{"compound": "Mg5Zn3Se6Te2", "space_group": "P1", "system": "P1 order with 54% unlike pairs", "method": "LDA", "E − E(P1 order, 58% unlike pairs) [meV/atom]": 15.87}